1. interstitial Ba in organosilicate glass (SiCOH) with a CH3/Si ratio of 2/3, q = +1, ensemble mean over amorphous models, lowest-energy site in each: r²SCAN (remark: this method missed its lab check; the glass is a bond-switching model) distance between Ba and the closest atom 2.86 Å